First-principles data

GGA-PBEsol run on bcc Mo(110)/Mo(110) interface with 12.5 × 10¹⁴ N atoms/cm² between the two sides, written bottom/top, parallel close-packed rows (remark: the same calculation in r2SCAN missed its lab check; an idealized interface) finished: minimum work of separation = 3.61 J/m2